GW (G₀W₀@r2SCAN) run on rhombohedral cesium lead bromide CsPbBr₃ (#167), (0001) plane strained biaxially by -3% finished: computed direct gap E_g,dir = 3.178 eV